Calculated properties

## Bi2SSe2 (R-3m), sheet, 3 layers
MACE-MPA-0+D3(BJ) (machine-learned potential) results
cleaving energy: 0.37 J/m^2

## rhombohedral GaAlIn2S6 (No. 146)
GGA-PBE results
ρ_calc: 4.236 g/cm^3
average nearest-neighbour interatomic distance: 2.450 Å
lattice parameter along the a axis: 6.407 Å
unit-cell parameter c: 17.16 Å
average distance from Ga to its 6 nearest neighbors: 2.531 Å
average distance from Al to its 6 nearest neighbors: 2.463 Å

## orthorhombic PdPtSi2(100) surface (No. 31), 7.2 Å film
GGA-PBE results
E_vac − EF: 4.78 eV

## CaMg3O8 (R-3)
PBE0@PBE results
calculated largest energy gap near the Fermi level: 6.489 eV
calculated E_LUMO − E_HOMO: 6.489 eV